DFT results

Crystal & Symmetry & Case & Method & Remark & Result \\
\hline
tetragonal WSi2 & I4/mmm & cleavage fracture on (001) planes, C11b crystal, decohesion between two silicon planes initially 1.32 Å apart & r2SCAN & - & unrelaxed separation energy at an opening displacement of 0.15 Å 0.176 J/m2; unrelaxed separation energy at an opening displacement of 0.3 Å 0.587 J/m2; unrelaxed separation energy at an opening displacement of 0.45 Å 1.112 J/m2; unrelaxed separation energy at an opening displacement of 0.6 Å 1.676 J/m2; unrelaxed separation energy at an opening displacement of 0.8 Å 2.415 J/m2; unrelaxed separation energy at an opening displacement of 1.05 Å 3.251 J/m2 \\
ZrO2 in the tetragonal P42/nmc structure with In replacing 12.5% of the cations, charge-balanced by vacancies on 3.12% of the O sites & - & zero stress, one Zr28In4O62 special quasirandom structure (SQS) & r2SCAN+rVV10 & not checked against measurements & smallest of the three pseudocubic lattice parameters 5.089 Å; intermediate pseudocubic lattice constant 5.098 Å; pseudocubic long-axis length 5.180 Å \\
amorphous InGaZnO4 with a low mass density of 5.24 g cm⁻³ & - & H atom (of a hydroxyl; nearest O at 0.968 and 2.37 Å; its O has Zn at 1.99 Å (which has 4 O), In at 2.19 Å (4 O)) at interstitial H (charge -1; as a hydroxyl; nearest metals In at 2.6 Å, Zn at 2.6 Å, Ga at 3.0 Å, Ga at 3.0 Å and Ga at 3.1 Å) & HSE06 on r2SCAN geometries & such values missed their lab check, which had only other elements; a learned potential made the glass; metals trap two of the electrons, and in HSE06 such forms are almost never as stable as charge +1 & C_Q (e²qQ/h) of ²H 0.296 MHz; asymmetry parameter η of the electric field gradient tensor 0.02 \\
bare (0001)-oriented ruthenium surface & - & Cl atom (bonded to Nb, and to Ru of the surface; one of 2 alike) of intact adsorbed NbCl5, areal coverage of 0.99 per square nanometer & r2SCAN ΔSCF on r2SCAN+rVV10 geometries & not checked against measurements & shift in chlorine 2p3/2 binding energy, referred to the vacuum level by adding the adsorbate-free surface's work function, from that of Nb-bonded Cl lying 2.32 Å from its heavy neighbor in NbCl5 vapor -1.59 eV; initial-state part of the Cl 2p3/2 shift (relative to Cl bonded to Nb in gaseous NbCl5, 2.32 Å from its heavy neighbour, after adding the adsorbate-free surface's work function) 0.78 eV; final-state (screening) part of the Cl 2p3/2 shift (relative to Cl bonded to Nb in gaseous NbCl5, 2.32 Å from its heavy neighbour, after adding the adsorbate-free surface's work function) -2.37 eV \\
gaseous Ta(SH)2⁻ & - & triplet, anion of: bis(sulfanyl)tantalum & r2SCAN-D4//ωB97X-D3(BJ) & a ground state's spin is unsure & ΔE_elec (quintet − triplet) 0.04 eV \\
gaseous LaCl2(NEtMe) & - & name: dichloro(ethylmethylamido)lanthanum & PBE0-D3(BJ)//ωB97X-D3(BJ) & not checked against measurements & vertical ionization energy 8.14 eV; adiabatic ionization energy (AIE) 7.41 eV; electron affinity (vertical) 0.91 eV; adiabatic electron affinity Eea 0.96 eV; first VDE of the corresponding monoanion 1.12 eV \\
a-SiO2 with an OH site density of 4.1 sites/nm² & - & tricarbonyl(2,3-dimethylbutadiene)ruthenium adsorbed on a full inhibitor layer of acetic acid (bound by AcOH + OH* → C2H3O2* + H2O; 3.4 per nm²), 1.45 nm² surface unit cell & transition-state theory on r2SCAN+rVV10 & not checked against measurements; one patch of a glass that a learned potential made; the slab has a lower form; with estimated vibrations & molecular desorption activation energy from the local Arrhenius slope at 250 °C 0.67 eV; log10 of the pre-exponential factor for molecular desorption in s⁻¹ at 250 °C 18.4; log10 of the first-order rate constant for molecular desorption in s⁻¹ at 150 °C 10.5; log10 of the first-order rate constant for molecular desorption in s⁻¹ at 250 °C 12.0; log10 of the first-order rate constant for molecular desorption in s⁻¹ at 350 °C 13.0 \\
clean Si0.75Ge0.25(001)-2×1 & - & band of the Si-H stretch of SiH bonded to Ge and two Si (one mode per cell) at the reacting site after the step GeH4(g) → GeH3* + H* (at the two atoms of one dimer (bare Si and bare Si)), 2.4 nm² supercell & r2SCAN+rVV10 & the product may have lower forms & harmonic frequency 2158 cm^-1; anharmonic vibrational frequency in the Morse approximation 2077 cm^-1; harmonic vibrational frequency upon H-to-D isotopic substitution 1552 cm^-1 \\
gaseous GeCpMe3 & - & name: (cyclopentadienyl)trimethylgermane & B2GP-PLYP-D3(BJ)//ωB97X-D3(BJ) & not checked against measurements & vertical ionization energy 8.07 eV; adiabatic ionization energy (AIE) 7.64 eV \\
H at an interstitial site in amorphous In-Ga-Zn oxide (In:Ga:Zn = 2:1:2 at. ratio) & - & structure 6, 161 atoms per cell, EF = EC, μ = ½E(H2) & DD-PBE0 & a learned potential made the glass; not checked against measurements & site-minimum formation energy, charge +1 -0.84 eV; E_form at the most stable site (q = -1, hydride only for q = -1) 0.59 eV; energy of formation at the most favourable site as a hydroxyl group with two neighbouring trapped electrons (charge -1) -0.59 eV \\
In(NCO)3⁺ → NCO⁺ + In(NCO)2 (gas phase) & - & - & ωB97M-V//ωB97X-D3(BJ) & not checked against measurements & reaction energy for dissociation at 0 K 4.76 eV \\
amorphous indium gallium zinc oxide with an atomic ratio of In:Ga:Zn = 4:2:3 & - & O atom (bonded to 2 In and 1 Zn; 3.32 Å from the defect) at an O vacancy (charge +2; the missing O was bonded to 4 In; nearest metals In at 2.3 Å, In at 2.3 Å, In at 2.6 Å, In at 2.6 Å and In at 3.3 Å) & LAK on r2SCAN geometries & such values missed their lab check; a learned potential made the glass & C_Q(¹⁷O) 5.24 MHz \\
gaseous Ga(OiPr) & - & name: isopropoxogallium & B2GP-PLYP-D3(BJ)//ωB97X-D3(BJ) & not checked against measurements & vertical ionization energy 9.14 eV; adiabatic ionization energy (AIE) 8.87 eV \\
clean rutile TiO2(110) surface & - & ligand transfer O* + Hacac → O-H* + acac*, which hands acac to a top Ti atom (originally bonded to 5 O), surface unit cell of 1.15 nm² & r2SCAN+rVV10 & sensitive to the slab's thickness & interatomic O-Ti distance in the activated complex (bond made by the reaction) 2.06 Å; interatomic H-O distance in the activated complex (bond made by the reaction) 1.77 Å; H-O separation at the saddle point (bond broken in the reaction) 1.00 Å; lower bound on the imaginary frequency of the transition state 143 cm^-1 \\
AlCl3F adsorbed on the Al/Ir-terminated IrAl(110) surface & - & - & optB88-vdW//rev-vdW-DF2 & the same calculation in rev-vdW-DF2 missed its lab check; some starts fell apart, so it may be short-lived & reaction energy to form it from solid aluminum and gaseous HCl, HF and H2 -6.44 eV \\
cubic RuAl & Pm-3m & ruthenium atoms randomly occupying aluminum lattice sites, Al-site fraction 12%, overall site fraction 6.1/100 & PBEsol & - & density 8.58 g/cm³; ΔV/V0 vs. the defect-free crystal with equal site count (uncertainty ≥ 0.5 percentage points) 0.6 % \\
wurtzite Al0.67Sc0.33N with Mg on 8.33% of the cation sites and O on 8.33% of the anion sites & - & stress-free, one quasi-random Al28Sc16Mg4N44O4 cell & r2SCAN+rVV10 & this method missed its lab check & ε∞ (E ⊥ c) 4.86; optical dielectric constant along the c-axis 5.07 \\
4L-MoS2 (AbA/BcB/CaC/BcB) & - & stacking notation starts at the bottom, capitals mark anions & r2SCAN+rVV10 & not checked against measurements & atom-averaged electrostatic potential of layer 2 minus that of layer 1 (counting from the bottom) -46.8 mV; interlayer electron transfer from layer 1 up to layer 2 1.68 ×10¹² cm⁻²; atom-averaged electrostatic potential of layer 3 minus that of layer 2 (counting from the bottom) -54.8 mV; interlayer electron transfer from layer 2 up to layer 3 1.78 ×10¹² cm⁻²; atom-averaged electrostatic potential of layer 4 minus that of layer 3 (counting from the bottom) 45.6 mV; interlayer electron transfer from layer 3 up to layer 4 -1.68 ×10¹² cm⁻² \\
isolated system of one neutral titanium atom and one neutral tantalum atom & - & best candidate found for the electronic ground state & scalar-relativistic r2SCAN & - & E(HOMO) at a distance of 1.3 Å -3.08 eV; E(HOMO) at a distance of 1.4 Å -2.61 eV; E(HOMO) at a distance of 1.5 Å -3.10 eV; E(HOMO) at a distance of 1.6 Å -3.37 eV; E(HOMO) at a distance of 1.8 Å -3.35 eV; E(HOMO) at a distance of 2 Å -3.14 eV \\
freestanding (01-12)-oriented α-Al2O3 (corundum structure, R-3c) film 8 cation layers thick & - & H2O adsorbed on both surfaces at 2 per 24 Å² each, indexed to lattice parameters 4.8, 4.8 and 13.0 Å & r2SCAN+rVV10 & the same calculation in HSE06 missed its lab check; sensitive to the arrangement of H; the k-mesh can miss a band edge & bulk-referenced ionization potential (average of the two surfaces) 6.78 eV \\
fluorinated wurtzite ZnO(10-10), with 11.9 F per nm² & - & ligand transfer F* + AlH(CH3)2 → H* + AlF(CH3)2, which hands H to a top Zn atom (originally bonded to 4 F and 1 O), 1.34 nm² cell & r2SCAN+rVV10 & not checked against measurements; the surface is metastable, as it has a lower form & energy of adsorption before the reaction step (negative if bound) -2.11 eV; ΔE (separated reactants → separated products) -0.71 eV; reaction energy from the separated reactants to the adsorbed products, before desorption -2.73 eV; E_des of the gaseous product 2.02 eV; reaction energy with the surface in its lowest-energy configuration found, separated reactants to separated products -0.85 eV \\
Al(CH3CH(CH2)CH3)Cp* → Al(CH3CH(CH2)CH3)* + Cp* on Al/Co-terminated CoAl(110) (* = adsorbed) & - & - & optB88-vdW//rev-vdW-DF2 & this method puts whole depositions too far uphill; the program warned about an electronic state & reaction energy for separately adsorbed reactants and products 0.13 eV \\
gaseous SbOBr3 & - & name: tribromooxoantimony & binary-encounter-Bethe (BEB) theory on Hartree-Fock orbitals with an ωB97M-V threshold & not checked against measurements & Maxwell-averaged electron ionisation rate coefficient ⟨σv⟩ at Te = 2 eV 4.2e-16 m³/s; Maxwell-averaged electron ionisation rate coefficient ⟨σv⟩ at Te = 3 eV 3.6e-15 m³/s; Maxwell-averaged electron ionisation rate coefficient ⟨σv⟩ at Te = 5 eV 2.4e-14 m³/s; Maxwell-averaged electron ionisation rate coefficient ⟨σv⟩ at Te = 10 eV 1.2e-13 m³/s \\
isolated system of one neutral hydrogen atom and one neutral copper atom & - & lowest potential curve found, separated-atom asymptote set to zero & scalar-relativistic MP2 & not checked against measurements & pair potential V(r) at r = 0.6 Å 30.54 eV; pair potential V(r) at r = 0.7 Å 16.41 eV; pair potential V(r) at r = 0.8 Å 8.311 eV; pair potential V(r) at r = 0.9 Å 3.446 eV; pair potential V(r) at r = 1 Å 0.507 eV; pair potential V(r) at r = 1.1 Å -1.219 eV \\